According to r2SCAN on r2SCAN+rVV10 geometries, a free-standing (011) film of 8 cation layers cut from polar orthorhombic (Pca21) HfO2 (polar axis c, with 1 HCl taken up on each face per 37 Å² cell) (remark: not checked against measurements) has an energy of the parent bulk crystal relative to the bulk monoclinic (P21/c) phase of 61.7 meV per cation.
According to r2SCAN+rVV10, a free-standing (001) film of 2 cation layers cut from non-polar orthorhombic (Pbcn) Hf0.5Zr0.5O2 (indexed on a 5.0 × 5.7 × 5.2 Å cell, Hf and Zr in alternate planes, bare) (remark: not checked against measurements) has an energy of the parent bulk crystal relative to the bulk monoclinic (P21/c) phase of 131.8 meV per cation.
According to one-shot HSE06 on r2SCAN+rVV10 orbitals and geometries, an unsupported (111) nanosheet comprising 5 cationic layers of orthorhombic Pca21-ZrO2 (polar axis along c, 4 HF adsorbed on each surface per 46 Å² cell) (remark: not checked against measurements) has an energy of the parent bulk crystal relative to the bulk monoclinic (P21/c) phase of 62.4 meV per cation.